Calculated properties

| crystal | space group | case | method | result |
|---|---|---|---|---|
| NaInO2 | R-3m | - | r²SCAN | mean on site force constant (Na) 60 N/m; mean on site force constant (In) 268 N/m; mean on site force constant (O) 156 N/m |
| In2NiGeO6 | R3 | - | r2SCAN+U | rms displacement along one axis at 298 K (Ni) 0.066 Å; rms displacement along one axis at 298 K (In) 0.063 Å; rms displacement along one axis at 298 K (Ge) 0.057 Å; rms displacement along one axis at 298 K (O) 0.070 Å |
| W2MnLa2Ba2O12 | R-3m | - | r2SCAN+U | formation energy -2.98 eV per atom |
| ZrSnO4 (zirconium tin oxide) | Cmmm | hole carriers | r2SCAN+SOC | Seebeck coefficient at 300 K (doping 1e+18 per cm³) 567 μV/K; Seebeck coefficient at 300 K (doping 1e+19 per cm³) 370 μV/K; Seebeck coefficient at 300 K (doping 1e+20 per cm³) 183 μV/K; Seebeck coefficient at 300 K (doping 1e+21 per cm³) 56 μV/K |